Simulation summary

crystal	symmetry	case	functional	remark	result
KGa3Al2SnP6	R3m	(0001) surface plane	DFT (r2SCAN)	may be polar	surface formation energy 0.6 J/m2
Cu6HfTaTe7I	Cm	-	r2SCAN+rVV10	-	lattice contribution to the thermal conductivity along a at 300 K (Boltzmann transport, r2SCAN functional) 1.99 W m⁻¹ K⁻¹; lattice contribution to the thermal conductivity along b at 300 K (Boltzmann transport, r2SCAN meta-GGA) 1.71 W m⁻¹ K⁻¹; c-axis lattice thermal conductivity at 300 K from the Boltzmann transport equation with r2SCAN 1.75 W m⁻¹ K⁻¹; cutoff MFP giving half of the total lattice thermal conductivity at 300 K by the BTE with the r2SCAN meta-GGA 47.9 nm; direction-averaged phonon thermal conductivity of the isotopically pure crystal at 300 K from the Boltzmann transport equation with r2SCAN 1.82 W m⁻¹ K⁻¹; four-phonon (4ph) share of scattering among the phonons responsible for heat transport at 300 K from the Peierls–Boltzmann equation in r2SCAN 11.4 %
Zr3AlN	Cmcm	-	DFT (r2SCAN)	-	cell volume per atom 17 Å³/atom
SrTiPd2Bi2	I-42d	-	DFT (r2SCAN)	-	bulk modulus B 76 GPa